Calculated properties

With optB86b-vdW, we obtain for Sr2Al3 in Fdd2 a heat of formation of -0.2 eV/atom. Calculations on ordered Mg0.5Zn0.5Se0.5Te0.5 in #9 with r2SCAN meta-GGA yield a low-frequency dielectric constant of 9.